DFT results

compound & system & functional & remark & adsorption energy before reaction (negative if bound) [eV] & reaction energy (from the separated reactants to the product) [eV] \\
\hline
otherwise H-covered Si(110) & reaction Si2Cl6(g) → Si2Cl5* + Cl* (dissociative adsorption) at two bonded surface atoms (bare Si and bare Si), 1.25 nm² cell & r2SCAN+rVV10 & not checked against measurements & -0.43 & -2.26 \\
hydroxylated α-quartz SiO2(0001) surface with a geminal silanol density of 9.7 OH/nm² & etch step (*O)SiF3 + CF2(g) → SiF3-CF2-*O (CF2 inserting into the Si-O back bond; once the site has reacted with 1 HF), 1.44 nm² surface cell & ωB97M-V//r2SCAN+rVV10 & not checked against measurements & -0.35 & -0.46 \\
chlorine-passivated Si0.5Ge0.5(100)-2×1 surface with a single Cl bonded to every dimer atom & etch step (*Ge)2(*SiCl)GeCl + HCl(g) → (*Ge)2GeCl2 + *SiHCl (HCl breaking the Ge-Si dimer bond), initial d(Ge–Cl) = 2.16 Å, d(Ge–Ge) = 2.44 and 2.45 Å, d(Ge–Si) = 2.47 Å at the reacting Ge, 2.47 Å bond cleaved, 1.22 nm² supercell & HSE06-D3(BJ)//r2SCAN+rVV10 & not checked against measurements; one random arrangement of the alloy & -0.18 & 0.09 \\